{"formula": "a-InGaZnO4", "case": "Ga atom (bonded to 5 O at 1.83 to 2.08 Å), defect-free, quenched sample 4", "xc": "HSE06 on r2SCAN geometries", "remark": "such values missed their lab check; a learned potential made the glass", "⁷¹Ga quadrupolar coupling constant C_Q [MHz]": 15.9}